{"compound": "hexagonal La₂O₃", "system": "Hf–O complex (Hf(La)–Oᵢ), charge state -1, pseudo-C3v symmetry lowered to C3", "method": "DFT-r2SCAN", "remark": "the structure may be metastable in r2SCAN", "O-Hf bond distance at the defect site [angstrom]": 1.938, "total spin moment m_spin [μ_B]": 0}